Formula; Space group; Case; Theory; Density of states within about 0.2 eV of the Fermi level [states/eV per atom]; Spin polarisation near the Fermi level [%]
orthorhombic MnFe₃Co(010) slab; Imm2; 5.2 Å film; HSE06; 0.268; -0.46